Simulation summary

Q: What does PBE+D3(BJ) give for a neutral F interstitial in VS2 (space group P63/mmc) (24-atom cell, S-rich)?
A: The formation energy is -1.2 eV.

Q: What does r²SCAN give for Ba2ZrPbO6 (space group #123)?
A: The volume is 15 Å³ per atom.

Task: estimate the PET-OMat-S+D3(BJ) (machine-learned potential) result for a neutral N vacancy (next to 2 Ge and 1 Si) in Ge5SiN8 (space group I-4) (28-atom cell, from the pure elements).
Answer: formation energy 3.1 eV

Task: estimate the r²SCAN result for a neutral S vacancy defect (Vac_S) in a sheet of WSSe (cell size N_atoms = 36) (remark: doubtful).
Answer: ionization energy 5.8 eV